We ran DFT-r2SCAN on Zr$_{2}$V$_{2}$MnAl (space group Cmcm) and found that its volumetric mass density is 5.89 g/cm^3, its energy relative to the most stable decomposition products is 45 meV atom⁻¹, its cohesive energy (E$_{coh}$) is 4.82 eV per atom and its electronic density of states at the Fermi level N(E$_{F}$) is 0.88 per eV per atom. Measurements on KNO3 (Pnma) find a cohesive energy of 1804.1 kJ/mol (enthalpy of atomisation at 298 K). Measurements on KNO3 (α, orthorhombic, G0_2, Pnma) find a density of 2.109 g/cm³. When KNO$_{3}$ (space group P4bm) is calculated with DFT-PBE, the volumetric mass density is 2.19 g/cm^3, the energy relative to the most stable decomposition products is 26 meV atom⁻¹ and the cohesive energy (E$_{coh}$) is 4.09 eV per atom. We ran DFT-r2SCAN on Be$_{2}$ZnP$_{2}$ (space group P$\bar{3}$m1) and found that its volumetric mass density is 3.55 g/cm^3, its energy relative to the most stable decomposition products is 79 meV atom⁻¹, its cohesive energy (E$_{coh}$) is 3.40 eV per atom and its electronic density of states at the Fermi level N(E$_{F}$) is 0.11 per eV per atom. When Rb$_{2}$Be$_{3}$(CN$_{2}$)$_{4}$ (space group C222) is calculated with DFT-r2SCAN, the volumetric mass density is 2.41 g/cm^3, the energy relative to the most stable decomposition products is -36 meV atom⁻¹ and the cohesive energy (E$_{coh}$) is 5.38 eV per atom. When Fe4As3P2S3 (space group P1) is calculated with DFT-r2SCAN, the volumetric mass density is 5.97 g/cm^3, the energy relative to the most stable decomposition products is 58 meV atom⁻¹ and the cohesive energy (E$_{coh}$) is 3.90 eV per atom. We ran DFT-r2SCAN on La$_{6}$Mn$_{4}$Co$_{9}$Sb (space group I4/mcm) and found that its volumetric mass density is 7.12 g/cm^3, its cohesive energy (E$_{coh}$) is 4.29 eV per atom and its electronic density of states at the Fermi level N(E$_{F}$) is 0.877 per eV per atom. When KV3Te3 (space group P-1) is calculated with DFT-r2SCAN, the volumetric mass density is 5.06 g/cm^3, the energy relative to the most stable decomposition products is 7 meV atom⁻¹ and the cohesive energy (E$_{coh}$) is 3.81 eV per atom. We ran DFT-PBE on B2CeCo2N (space group No. 139) and found that its volumetric mass density is 7.60 g/cm^3, its energy relative to the most stable decomposition products is 8 meV atom⁻¹, its cohesive energy (E$_{coh}$) is 6.13 eV per atom and its electronic density of states at the Fermi level N(E$_{F}$) is 0.94 per eV per atom. When LiN (space group Pmmm) is calculated with DFT-r2SCAN, the volumetric mass density is 1.86 g/cm^3, the energy relative to the most stable decomposition products is 22 meV atom⁻¹, the cohesive energy (E$_{coh}$) is 3.55 eV per atom and the electronic density of states at the Fermi level N(E$_{F}$) is 0.19 per eV per atom. We ran r²SCAN+rVV10 on PtC6Bi2 (space group R-3m) and found that its volumetric mass density is 7.67 g/cm^3, its energy relative to the most stable decomposition products is 80 meV atom⁻¹, its cohesive energy (E$_{coh}$) is 6.40 eV per atom and its electronic density of states at the Fermi level N(E$_{F}$) is 0.26 per eV per atom. In the lab, TlF (Pbcm) shows a density of 8.36 g/cm³ (293 K) and a cohesive energy of 582 kJ/mol, or 3.02 eV per atom (heats of formation). We ran r²SCAN+rVV10 on TlF (space group Pbcm) and found that its volumetric mass density is 9.07 g/cm^3 and its cohesive energy (E$_{coh}$) is 3.51 eV per atom. When MnHf$_{2}$Te$_{2}$ (space group I4/mmm) is calculated with r²SCAN+rVV10, the volumetric mass density is 9.35 g/cm^3, the energy relative to the most stable decomposition products is 122 meV atom⁻¹, the cohesive energy (E$_{coh}$) is 4.93 eV per atom and the electronic density of states at the Fermi level N(E$_{F}$) is 0.51 per eV per atom. We ran DFT-r2SCAN on LuThPd$_{2}$ (space group Amm2) and found that its volumetric mass density is 11.32 g/cm^3, its energy relative to the most stable decomposition products is -11 meV atom⁻¹, its cohesive energy (E$_{coh}$) is 5.49 eV per atom and its electronic density of states at the Fermi level N(E$_{F}$) is 0.76 per eV per atom. In the lab, Hg3OCl (poyarkovite, C2/c) shows a density of 9.88 g/cm³ (X-ray density). We ran r²SCAN+rVV10 on Hg$_{3}$OCl (space group I2$_{1}$3) and found that its volumetric mass density is 9.64 g/cm^3, its energy relative to the most stable decomposition products is 150 meV atom⁻¹ and its cohesive energy (E$_{coh}$) is 1.62 eV per atom. When LaFeNi3Cu (space group P-6m2) is calculated with DFT-r2SCAN, the volumetric mass density is 8.20 g/cm^3, the energy relative to the most stable decomposition products is 53 meV atom⁻¹, the cohesive energy (E$_{coh}$) is 4.56 eV per atom and the electronic density of states at the Fermi level N(E$_{F}$) is 0.62 per eV per atom. Measurements on NaHS (R-3m) find a density of 1.79 g/cm³ (given as specific gravity). We ran DFT-PBE on NaHS (space group P4/nmm) and found that its volumetric mass density is 1.40 g/cm^3 and its cohesive energy (E$_{coh}$) is 2.82 eV per atom. When Li2NdTe2 (space group P-3m1) is calculated with DFT-PBEsol, the volumetric mass density is 5.36 g/cm^3 and the electronic density of states at the Fermi level N(E$_{F}$) is 0.29 per eV per atom. We ran DFT-r2SCAN on HfMoBe4 (space group F-43m) and found that its volumetric mass density is 7.44 g/cm^3 and its cohesive energy (E$_{coh}$) is 4.73 eV per atom. As measured, Li2CdSiS4 (Pmn21) has a density of 2.88 g/cm³ (orthorhombic, X-ray density). We ran DFT-r2SCAN on wurtz-stannite Li$_{2}$CdSiS$_{4}$ and found that its volumetric mass density is 2.84 g/cm^3, its energy relative to the most stable decomposition products is -31 meV atom⁻¹ and its cohesive energy (E$_{coh}$) is 3.73 eV per atom. We ran r²SCAN+U on MnTcBr$_{4}$Cl$_{2}$ (space group C2) and found that its volumetric mass density is 3.92 g/cm^3 and its energy relative to the most stable decomposition products is -9 meV atom⁻¹. In the lab, TiAl3 (I4/mmm) shows a density of 3.4 g/cm³. When L12 TiAl$_{3}$ is calculated with DFT-r2SCAN, the volumetric mass density is 3.45 g/cm^3, the energy relative to the most stable decomposition products is 33 meV atom⁻¹, the cohesive energy (E$_{coh}$) is 4.27 eV per atom and the electronic density of states at the Fermi level N(E$_{F}$) is 0.55 per eV per atom. We ran DFT-r2SCAN on KLi$_{3}$Br$_{4}$ (space group Pmn2$_{1}$) and found that its volumetric mass density is 2.68 g/cm^3, its energy relative to the most stable decomposition products is 40 meV atom⁻¹ and its cohesive energy (E$_{coh}$) is 3.13 eV per atom. When Ge2RuI6 (space group P2/m) is calculated with r²SCAN+rVV10, the volumetric mass density is 5.36 g/cm^3, the energy relative to the most stable decomposition products is 49 meV atom⁻¹ and the cohesive energy (E$_{coh}$) is 2.85 eV per atom. We ran r²SCAN+U on Rb$_{2}$NaCeF$_{6}$ (space group Fm$\bar{3}$m) and found that its volumetric mass density is 4.02 g/cm^3 and its energy relative to the most stable decomposition products is 42 meV atom⁻¹. We ran DFT-PBEsol on NaAlCrF$_{6}$ (space group Pc) and found that its volumetric mass density is 3.37 g/cm^3. We ran r²SCAN+rVV10 on MnFePt$_{2}$ (space group P4/mmm) and found that its volumetric mass density is 14.74 g/cm^3, its energy relative to the most stable decomposition products is 41 meV atom⁻¹, its cohesive energy (E$_{coh}$) is 5.66 eV per atom and its electronic density of states at the Fermi level N(E$_{F}$) is 0.69 per eV per atom. Experiment gives Tl2Te3 (monoclinic, Cc) a density of 7.988 g/cm³ (X-ray density, X-ray diffraction). We ran r²SCAN+rVV10 on Tl2Te3 (space group C2/c) and found that its volumetric mass density is 7.88 g/cm^3, its energy relative to the most stable decomposition products is -3 meV atom⁻¹ and its cohesive energy (E$_{coh}$) is 2.67 eV per atom. When CuVBr$_{4}$ (space group P$\bar{1}$) is calculated with r²SCAN+U+rVV10, the volumetric mass density is 4.82 g/cm^3. Experiment gives Cs3Bi2Cl9 (Pnma) a density of 3.848 g/cm³ (298 K). When trigonal Cs$_{3}$Bi$_{2}$Cl$_{9}$ (space group P$\bar{3}$m1) is calculated with DFT-PBE, the volumetric mass density is 3.62 g/cm^3, the energy relative to the most stable decomposition products is -23 meV atom⁻¹ and the cohesive energy (E$_{coh}$) is 2.97 eV per atom. When TiAl2 (I41/amd) is measured, the density is 3.512 g/cm³ (X-ray density). When TiAl2 (space group Fd-3m) is calculated with DFT-r2SCAN, the volumetric mass density is 3.56 g/cm^3, the energy relative to the most stable decomposition products is 88 meV atom⁻¹, the cohesive energy (E$_{coh}$) is 4.34 eV per atom and the electronic density of states at the Fermi level N(E$_{F}$) is 0.20 per eV per atom. When NaCuTi$_{2}$O$_{6}$ (space group Cmmm) is calculated with DFT-r2SCAN, the volumetric mass density is 4.32 g/cm^3, the cohesive energy (E$_{coh}$) is 5.55 eV per atom and the electronic density of states at the Fermi level N(E$_{F}$) is 0.011 per eV per atom. When C$_{12}$N$_{8}$S$_{2}$ (space group Pnnm) is calculated with r²SCAN+D4, the volumetric mass density is 1.70 g/cm^3 and the energy relative to the most stable decomposition products is 451 meV atom⁻¹.